| formula | symmetry | case | method | remark | calculated band gap [eV] | measured |
|---|---|---|---|---|---|---|
| AlV2 | I4/mmm | - | GGA-PBEsol | - | 0.00 | - |
| (11-20)-oriented Pd6Ca8Sr surface | R-3 | d_slab = 8.6 Å | HSE06 hybrid DFT | - | 0.00 | - |
| Ti4SiC2S | P-6m2 | - | r2SCAN meta-GGA | - | 0.00 | - |
| Al4NiPtRu2 | P4/mmm | - | GGA-PBEsol | - | 0.00 | - |
| (0 0 1)-oriented PtSbAs surface | P2_1/c | d_slab = 6.3 Å | HSE06 hybrid DFT | - | 0.00 | - |
| ZrGe3 | Cmcm | (001) surface, 7.6 Å film | HISS | - | 0.00 | - |
| SrAs2Se3S | P1 | - | HSE06 hybrid DFT | - | 1.85 | - |
| (1 0 0)-oriented Al2InPd8 surface | C2/m | d_slab = 6.4 Å | HSE06 hybrid DFT | - | 0.00 | - |
| Nb5Bi | Cmmm | (100) surface, 6.9 Å film | HSE06 hybrid DFT | - | 0.00 | - |
| (1 0 0)-oriented Ni2HoB2C surface | I4/mmm | d_slab = 5.2 Å | PBEsol+DMFT | 4f levels left out | 0.00 | bulk Ni2HoB2C (I4/mmm): band gap = 0 eV (a metal, no gap) |
| Ti2V2C3 | C2/m | (010) surface, 7.5 Å film | HISS | - | 0.00 | - |
| (1 1 0)-oriented La2Sr surface | I4/mmm | d_slab = 7.9 Å | HSE06 hybrid DFT | - | 0.00 | - |
| SnTiNb2S8 | Cm | sheet, 1 layer | HSE12 | - | 0.00 | - |
| (11-20)-oriented Mg2SeTe surface | R-3m | d_slab = 12.1 Å | HSE06 hybrid DFT | - | 1.64 | - |
| TaNi3 | R-3m | (0001) surface, 19.2 Å film | rVV10 | - | 0.00 | - |
| Y3CoAl3Sn2 | P-62m | (10-10) surface, 12.4 Å film | HSE06 hybrid DFT | - | 0.00 | - |